First-principles data

crystal	symmetry	case	functional	result
Hf4CN3	Pm-3m	at 7.5 GPa	PET-OMat-S (machine-learned potential)	bulk modulus K 279 GPa
AlAsB2P2	Imm2, #44	-	HSE06@PBE	calculated Eg^dir 1.040 eV